PBEsol run on LaFe2Zn2C in P4/mmm, on the lattice of LaRu2Zn2C finished: density of states within about 0.2 eV of the Fermi level = 0.942 states/eV per atom, spin polarisation near the Fermi level = -52.07 %, shear modulus (Hill average) = 44.86 GPa, Young's modulus (Hill average) = 113.7 GPa, elastic constant C11 = 126.1 GPa, elastic constant C12 = 46.78 GPa
r²SCAN+D3(BJ) run on ScPt₅Sb in P4/mmm, at 1.5 GPa finished: density of states within about 0.2 eV of the Fermi level = 0.145 states/eV per atom
SCAN+rVV10 run on BaSrNi₂Zn₂Ge₄ in C222, at 12 GPa finished: density of states within about 0.2 eV of the Fermi level = 0.437 states/eV per atom
WC run on Ti₃VCrN₅ in R3m finished: density of states within about 0.2 eV of the Fermi level = 0.464 states/eV per atom, spin polarisation near the Fermi level = -0.77 %, largest spin moment on one atom = 2.078 μB
AM05 run on TiRh in P4/mmm, -2% biaxial strain in the (001) plane finished: density of states within about 0.2 eV of the Fermi level = 1.187 states/eV per atom, mean Fermi velocity = 3.756 10⁵ m/s
SCAN run on TiZrTaSe₆ in P3m1, -1.5% biaxial strain in the (0001) plane finished: density of states within about 0.2 eV of the Fermi level = 0.360 states/eV per atom
PBEsol run on TiPtSi₂ in Pmmm, -3% uniaxial strain along [010] finished: density of states within about 0.2 eV of the Fermi level = 0.538 states/eV per atom, mean Fermi velocity = 4.753 10⁵ m/s, energy relative to the unstrained cell = 1.816 meV/atom, uniaxial stress, positive in tension = -1.170 GPa
HSE06 run on Zr₃Nb₃Ir₂ in Pmm2, on the lattice of Ti3Nb3Ir2 finished: density of states within about 0.2 eV of the Fermi level = 0.539 states/eV per atom
v2-sregTM run on Nb6InGa in Pm-3, +1.2% uniaxial strain along [111] (remark: doubtful: the cells may differ in a second way, such as a distortion that only some of them made, so their differences needn't come from the stated change) finished: density of states within about 0.2 eV of the Fermi level = 1.350 states/eV per atom
WC run on CmSi₂ in I4₁/amd finished: density of states within about 0.2 eV of the Fermi level = 0.669 states/eV per atom, spin polarisation near the Fermi level = -39.94 %, largest spin moment on one atom = 6.379 μB
r2SCAN run on body-centered cubic tin, at 1.5 GPa finished: density of states within about 0.2 eV of the Fermi level = 0.540 states/eV per atom, mean Fermi velocity = 15.81 10⁵ m/s
rev-vdW-DF2 run on HfPt₂Ni in I4/mmm finished: density of states within about 0.2 eV of the Fermi level = 0.546 states/eV per atom, mean Fermi velocity = 3.553 10⁵ m/s
PBEsol+SOC run on ReNi7 in Fm-3m finished: density of states within about 0.2 eV of the Fermi level = 1.580 states/eV per atom, largest spin moment on one atom = 0.587 μB, largest orbital moment on one atom, in size = 0.058 μB
PBEsol run on MnCrF6 in R-3, on the lattice of CdCrF6 finished: density of states within about 0.2 eV of the Fermi level = 0.786 states/eV per atom, spin polarisation near the Fermi level = 100 %, largest spin moment on one atom = 3.914 μB
WC run on Co₃Sb in Pm-3m finished: density of states within about 0.2 eV of the Fermi level = 1.226 states/eV per atom, mean Fermi velocity = 1.444 10⁵ m/s, shear modulus (Hill average) = 120.9 GPa, Young's modulus (Hill average) = 307.3 GPa, elastic constant C11 = 352.0 GPa, elastic constant C12 = 159.2 GPa
SG4 run on Au5In2Sn2 in P-3m1, at 0.5 GPa (remark: doubtful) finished: density of states within about 0.2 eV of the Fermi level = 0.316 states/eV per atom
PBEsol run on VPt₃ in Pmmn, on the lattice of NbPt3 finished: density of states within about 0.2 eV of the Fermi level = 0.967 states/eV per atom
PBEsol run on Co₂PdFe₄ in I4mm, +0.8% biaxial strain in the (110) plane finished: density of states within about 0.2 eV of the Fermi level = 0.724 states/eV per atom, spin polarisation near the Fermi level = -32.98 %, largest spin moment on one atom = 2.804 μB, energy relative to the unstrained cell = 1.531 meV/atom, mean in-plane stress, positive in tension = 2.685 GPa
vdW-DF-C09 run on V₂IrNi₂Si₄ in P3m1, -2% uniaxial strain along [0001] finished: density of states within about 0.2 eV of the Fermi level = 0.543 states/eV per atom, spin polarisation near the Fermi level = 33.93 %, largest spin moment on one atom = 0.676 μB
SOGGA11 run on ZnMn₂CrO₆ in R3, -0.75% biaxial strain in the (0001) plane (remark: doubtful: the average over energy may be far from the value at the Fermi level itself, and can even change the other way) finished: density of states within about 0.2 eV of the Fermi level = 0.326 states/eV per atom, spin polarisation near the Fermi level = 68.39 %
LDA run on NbWMo₂ in Fm-3m, on the lattice of NbWCr2 finished: density of states within about 0.2 eV of the Fermi level = 0.490 states/eV per atom
vdW-DF-C09 run on Pd2Cu3In3 in P-62m finished: density of states within about 0.2 eV of the Fermi level = 0.227 states/eV per atom
WC run on ScNiCr₂O₆ in R3 finished: density of states within about 0.2 eV of the Fermi level = 0.518 states/eV per atom, spin polarisation near the Fermi level = 99.99 %, largest spin moment on one atom = 2.413 μB
LDA run on SrAlBi2 in P4/mmm finished: density of states within about 0.2 eV of the Fermi level = 0.399 states/eV per atom, mean Fermi velocity = 8.484 10⁵ m/s